Simulation summary

## NiSbSe in No. 198
r2SCAN+rVV10 results
surface energy of the lowest termination of the easiest face: 0.64 J/m²

## titanium telluride (Ti₅Te₄) in No. 87
DFT-r2SCAN results
surface energy of the lowest termination of the easiest face: 0.31 J/m²
work function of the lowest termination of the easiest face: 4.00 eV

## Hf₆CN in No. 163
DFT-r2SCAN results
surface energy of the lowest termination of the easiest face: 2.00 J/m²
work function of the lowest termination of the easiest face: 3.97 eV

## lanthanum nickel germanide (LaNi₃Ge₂) in No. 194
DFT-r2SCAN results
surface energy of the lowest termination of the easiest face: 1.38 J/m²
work function of the lowest termination of the easiest face: 3.29 eV

## AlB₂ (aluminium diboride) in No. 191
DFT-r2SCAN results
surface energy of the lowest termination of the easiest face: 1.08 J/m²
work function of the lowest termination of the easiest face: 4.83 eV

## barium platinum boride (Ba₃Pt₇B₂) in No. 166
DFT-r2SCAN results
surface energy of the lowest termination of the easiest face: 0.78 J/m²
work function of the lowest termination of the easiest face: 2.64 eV

## Pd₆CdZn₃ intermetallic in No. 11
DFT-r2SCAN results
surface energy of the lowest termination of the easiest face: 1.33 J/m²
work function of the lowest termination of the easiest face: 3.78 eV

## hafnium zirconium oxide (HfZrO) in No. 14
DFT-r2SCAN results
surface energy of the lowest termination of the easiest face: 1.60 J/m²
work function of the lowest termination of the easiest face: 3.48 eV

## zirconium gallium germanide (Zr₄Ga₃Ge) in No. 25
DFT-r2SCAN results
surface energy of the lowest termination of the easiest face: 1.54 J/m²
work function of the lowest termination of the easiest face: 4.24 eV

## hafnium titanium nitride (HfTi₅N₆) in No. 12
DFT-r2SCAN results
surface energy of the lowest termination of the easiest face: 1.50 J/m²
work function of the lowest termination of the easiest face: 2.59 eV

## niobium nickel boride (NbNiB₃) in No. 63
DFT-PBEsol results
surface energy of the lowest termination of the easiest face: 1.91 J/m²
work function of the lowest termination of the easiest face: 5.17 eV

## Zr5Ge4 in P41212
DFT-r2SCAN results
surface energy of the lowest termination of the easiest face: 1.58 J/m²
work function of the lowest termination of the easiest face: 3.73 eV

## Mn2FeSi in F-43m
DFT-r2SCAN results
surface energy of the lowest termination of the easiest face: 2.07 J/m²

## Ti₂GaC MAX phase in No. 194
DFT-r2SCAN results
surface energy of the lowest termination of the easiest face: 1.78 J/m²
work function of the lowest termination of the easiest face: 4.49 eV

## Nb₃SeS₃ in No. 11
r2SCAN+rVV10 results
surface energy of the lowest termination of the easiest face: 0.58 J/m²
work function of the lowest termination of the easiest face: 4.95 eV

## Y₂InSn₃ intermetallic in No. 65
r2SCAN+rVV10 results
surface energy of the lowest termination of the easiest face: 0.92 J/m²

## PdSbSe in No. 198
r2SCAN+rVV10 results
surface energy of the lowest termination of the easiest face: 0.68 J/m²
work function of the lowest termination of the easiest face: 4.93 eV

## Sc3ZrSi8 in Pmm2
DFT-r2SCAN results
surface energy of the lowest termination of the easiest face: 1.30 J/m²

## yttrium scandium oxide (YScO₂) in No. 166
DFT-r2SCAN results
surface energy of the lowest termination of the easiest face: 0.91 J/m²
work function of the lowest termination of the easiest face: 2.34 eV

## LiPd2Cu in P4/mmm
DFT-r2SCAN results
surface energy of the lowest termination of the easiest face: 1.25 J/m²

## zirconium titanium nitride (Zr₂TiN) in No. 71
DFT-r2SCAN results
surface energy of the lowest termination of the easiest face: 1.87 J/m²
work function of the lowest termination of the easiest face: 3.21 eV

## CdIn₂GeAs₄ in No. 121
r2SCAN+rVV10 results
surface energy of the lowest termination of the easiest face: 0.70 J/m²

## Ta₂GaC MAX phase in No. 194
DFT-r2SCAN results
surface energy of the lowest termination of the easiest face: 1.84 J/m²
work function of the lowest termination of the easiest face: 4.43 eV

## yttrium gallium nitride (Y₃GaN) in No. 221
DFT-r2SCAN results
surface energy of the lowest termination of the easiest face: 0.98 J/m²
work function of the lowest termination of the easiest face: 2.89 eV